H–I bond cleavage in adsorbed HI, leaving H* and I*, on CoSi2(110) with mixed Co/Si termination; rev-vdW-DF2; length of the breaking I-H bond in the transition state: 1.73 Å; magnitude of the imaginary vibrational wavenumber at the saddle point, slab kept rigid: 365 cm-1; net Bader charge on the adsorbate in the activated complex: 0.01 e; zero-point energy correction to the forward activation energy: -0.06 eV